Simulation summary

amorphous In-Ga-Zn oxide (In:Ga:Zn = 1:4:1), In atom (with a share of the trapped electrons; neighbours O at 2.16, 2.20 and 2.28 Å; nearest metal Ga at 2.83 Å; 2.54 Å from the defect) at interstitial H (charge -1; as a hydroxyl; nearest metals Ga at 2.4 Å, Ga at 2.5 Å, In at 2.5 Å, Ga at 3.3 Å and Ga at 3.5 Å); LAK ΔSCF on r2SCAN geometries (remark: not checked against measurements; a learned potential made the glass; the structure isn't a minimum in HSE06; metals trap two of the electrons, and in HSE06 such forms are almost never as stable as charge +1; includes a lasting rearrangement of the glass; without the cell's charged background, about 0.2 eV higher per unit of positive charge); In 3d chemical shift in binding energy, referenced to the average of all In sites in the defect-free film: -0.63 eV
δ-ZnCl2(100), ligand transfer Cl* + Hacac → acac* + HCl, which hands acac to a top Zn atom (originally bonded to 4 Cl), 1.82 nm² cell; r2SCAN+rVV10 (remark: not checked against measurements); binding energy of the reactant on the surface before reaction (negative if bound): -0.76 eV; ΔE_rxn (separated reactants → adsorbed products, before desorption): 0.43 eV; energy of the separated products relative to the separated reactants, in the most stable surface configuration found: 0.36 eV
pristine bixbyite In₂O₃(111), etch step *OH + *OH → *O + H2O(g) (H2O forming from OH and a neighbouring OH; once the site has reacted with 2 HF), in-plane cell area of 1.78 nm²; transition-state theory on HSE06-D3(BJ)//r2SCAN+rVV10 (remark: not checked against measurements; the initial surface may have a lower form; the products lie above the transition state); base-10 logarithm of the rate constant k (s⁻¹) for crossing the activation barrier at 25 °C: -11.3; base-10 logarithm of the rate constant k (s⁻¹) for crossing the activation barrier at 250 °C: -0.9; base-10 logarithm of the rate constant k (s⁻¹) for crossing the activation barrier at 600 °C: 4.6
non-polar orthorhombic (Pbcn) HfO2 with N on 3.12% of the anion sites and compensating vacancies on 1.56% of the O sites, clamped to the polar phase's (111) plane at +2% biaxial strain, in its own lowest orientation, Hf32O61N2 cell; DFT (r2SCAN) (remark: not checked against measurements); energy difference from the polar Pca2_1 film, E − E_film(Pca2_1): 29.4 meV per formula unit
amorphous InGaZnO_x (In/Ga/Zn molar ratio 2/1/2), O atom (bonded to 2 Ga and 1 Zn; 2.65 Å from the defect) at an O vacancy holding one H (charge +1; as H on metal; the missing O was bonded to 2 In and 1 Zn; nearest metals In at 2.0 Å, Zn at 2.1 Å, In at 2.1 Å, Zn at 2.9 Å and Ga at 3.6 Å); DFT (r2SCAN) (remark: such values missed their lab check; a learned potential made the glass); ¹⁷O quadrupole coupling C_Q (eQV_zz/h): 6.08 MHz; asymmetry parameter of the nuclear quadrupole interaction: 0.49
clean RuO₂(110), ordered monolayer of the thiol C12H26S (R-SH → RS* + H*, R = dodecyl, H* on a surface anion); rev-vdW-DF2 (remark: not checked against measurements; r2SCAN+rVV10's magnetism here may be an artefact; a small difference, which magnifies errors; at one density or more, a packing that reacted further is lower, so the layer may not last; at one density or more, without spin, though the layer may be magnetic); ΔE per added molecule (3.40 → 5.10 molecules/nm², ΔE < 0 favorable): -2.2 eV
hexagonal lanthana in P3̄m1, H interstitial neighboring Zr at the La position, charge +1, spin 1/2, about C1 symmetry, nucleus: Zr with 5 O at 2.05 to 2.22 Å and 1 H at 2.42 Å, part of the defect, 2.42 Å from the atom with the most spin; PBEsol on HSE06 geometries (remark: not checked against measurements; this charge is never the stable one); quadrupole interaction constant eQV_zz/h for zirconium-91: -45.0 MHz
cubic carbon in Fd3̄m, H interstitial neighboring a substitutional Mg dopant, charge +1, spin 1, about C3v symmetry, nucleus: Mg with 1 H at 1.58 Å and 10 C at 1.82 to 2.59 Å, part of the defect, 1.82 Å from the atom with the most spin; hybrid DFT (HSE06) (remark: the isotropic part lacks core polarization); A_iso(²⁵Mg): 16.7 MHz; anisotropic ²⁵Mg hyperfine coupling constant b (A∥ = a + 2b): 3.29 MHz
TiSi₂(001) (Strukturbericht C54, clean surface), B atom (bonded to 3 C, and to Si of the surface) of intact adsorbed BMe3, at a coverage of 0.64/nm²; PBEsol ΔSCF on r2SCAN+rVV10 geometries (remark: not checked against measurements; the thin slab distorts; the surface is metastable, as it has a lower form; a bond of the surface opens); core-level B 1s binding-energy shift (relative to B bonded to 3 C in gaseous BMe3, after adding the adsorbate-free surface's work function): -3.57 eV
added Ag atom in a-Al₃O₃N, q = -1 e, Fermi level in mid-gap, arithmetic mean over the global-minimum sites of the cells; r2SCAN+rVV10 on r2SCAN geometries (remark: not checked against measurements; a learned potential made the glass); heat of solution relative to bulk Ag: 3.45 eV; solution energy referenced to the isolated Ag atom: 0.28 eV
tetragonal molybdenum disilicide in I4/mmm, free-standing (101) slab, 1.19 nm thick,, 12 atomic layers, Si termination top and bottom, bulk-truncated d12(Si–Mo) = 0.99 Å, ordered O adatoms (7.4 nm⁻²) on the top face only; DFT (r2SCAN); electronic density of states D(EF) per atom of the conducting material: 0.599 states/(eV atom)
bare Ag(111) surface, ordered monolayer of the phosphonic acid C12H27O3P (R-PO(OH)2 → RPO3* + H2, R = dodecyl), 3.97 molecules/nm², 2 per cell; rev-vdW-DF2 (remark: this kind of calculation missed its lab check); monolayer height, measured from the uncoated surface's highest atom to the molecules' highest atom with H omitted: 13.6 angstrom